Simulation summary

| Compound | Theory | Remark | Result |
|---|---|---|---|
| 57.4ZnO·28.7GeO2·11.3WO3·2.6Al2O3 glass | r2SCAN+rVV10 | a learned potential made the glass | mass density ρ_m 5.331 g/cc; modulus of elasticity in tension 80.6 GPa; average coordination number of the cations 4.48; average distance between bonded atoms 1.906 Å; formation energy E_f -1.85 eV per atom |
| P5Te13Se82 glass | r2SCAN+rVV10 | a learned potential made the glass | mass density ρ_m 4.383 g/cc; modulus of elasticity in tension 12.5 GPa; average CN 2.09; average distance between bonded atoms 2.413 Å; formation energy E_f 0.0864 eV per atom |
| Si8As27Se65 glass | r2SCAN+rVV10 | a learned potential made the glass | mass density ρ_m 4.115 g/cc; modulus of elasticity in tension 13.7 GPa; average CN 2.43; average distance between bonded atoms 2.387 Å; formation energy E_f -0.123 eV per atom |
| 71.4SiO2·9.9Al2O3·12.1TiO2·6.6ZrO2 glass | r2SCAN+rVV10 | a learned potential made the glass | mass density ρ_m 2.644 g/cc; modulus of elasticity in tension 67.4 GPa; average coordination number of the cations 4.19; average distance between bonded atoms 1.710 Å; formation energy E_f -3.06 eV per atom |
| amorphous Si53B32P15 oxide | r2SCAN+rVV10 | a learned potential made the glass | mass density ρ_m 2.177 g/cc; modulus of elasticity in tension 54.4 GPa; average coordination number of the cations 3.74; average distance between bonded atoms 1.539 Å; formation energy E_f -2.72 eV per atom |
| Ge18Sb8Se74 glass | r2SCAN+rVV10 | a learned potential made the glass | mass density ρ_m 4.396 g/cc; modulus of elasticity in tension 15.5 GPa; average CN 2.45; average distance between bonded atoms 2.426 Å; formation energy E_f -0.132 eV per atom |
| amorphous Zn70W20Mg10 oxide | r2SCAN+rVV10 | a learned potential made the glass | mass density ρ_m 5.910 g/cc; modulus of elasticity in tension 77.8 GPa; average coordination number of the cations 4.53; average distance between bonded atoms 1.961 Å; formation energy E_f -1.91 eV per atom |
| amorphous Si oxynitride with 5% N | a learned potential | - | ρ_mass 2.272 g/cc; atomic number density 68.33 atoms/nm³; average coordination number of the cations 3.999 |
| amorphous Co37Fe30Zr20Ni13 | r²SCAN | a learned potential made the glass | mass density ρ_m 7.973 g/cc; average distance between bonded atoms 2.669 Å; formation energy E_f -0.0529 eV per atom |
| amorphous Hf91Al9 oxide | r2SCAN+rVV10 | a learned potential made the glass | mass density ρ_m 8.884 g/cc; modulus of elasticity in tension 141 GPa; average coordination number of the cations 6.13; average distance between bonded atoms 2.079 Å; formation energy E_f -3.68 eV per atom |
| 52.9HfO2·41.3TiO2·5.8La2O3 glass | r2SCAN+rVV10 | a learned potential made the glass | mass density ρ_m 7.050 g/cc; modulus of elasticity in tension 128 GPa; average coordination number of the cations 6.22; average distance between bonded atoms 2.103 Å; formation energy E_f -3.59 eV per atom |
| 85.7SiO2·8.6B2O3·5.7Al2O3 glass | r2SCAN+rVV10 | a learned potential made the glass | mass density ρ_m 2.194 g/cc; modulus of elasticity in tension 58.8 GPa; average coordination number of the cations 3.86; average distance between bonded atoms 1.604 Å; formation energy E_f -2.90 eV per atom |
| Si0.45Y0.31Al0.24O1.05N0.45 glass | r2SCAN+rVV10 | a learned potential made the glass | mass density ρ_m 3.690 g/cc; modulus of elasticity in tension 123 GPa; average coordination number of the cations 4.82; average distance between bonded atoms 1.986 Å; formation energy E_f -2.70 eV per atom |
| Si8As27Se17S48 glass | r2SCAN+rVV10 | a learned potential made the glass | mass density ρ_m 3.048 g/cc; modulus of elasticity in tension 11.9 GPa; average CN 2.42; average distance between bonded atoms 2.268 Å; formation energy E_f -0.180 eV per atom |
| 39ZnO·29SiO2·20WO3·12SnO2 glass | r2SCAN+rVV10 | a learned potential made the glass | mass density ρ_m 5.150 g/cc; modulus of elasticity in tension 77.7 GPa; average coordination number of the cations 4.56; average distance between bonded atoms 1.873 Å; formation energy E_f -2.21 eV per atom |
| Ga7Ge9As22S62 glass | a learned potential | - | ρ_mass 2.899 g/cc; atomic number density 36.54 atoms/nm³; mean coordination number (MCN) 2.569 |